ScTiPbN (space group P-3m1) (P-3m1 order with 17% unlike pairs) was studied in TM (remark: doubtful: it includes the strain energy of another functional's geometry), where its total energy with respect to the P-3m1 configuration with 0% unlike-atom pairs equals 6.346 meV atom⁻¹.
Within PET-OMat-S (machine-learned potential), TaPtSe4 (space group C2/c) (remark: doubtful: it includes the strain energy of another functional's geometry) is found to have a total energy with respect to the P-3m1 configuration with 0% unlike-atom pairs of 89.55 meV atom⁻¹.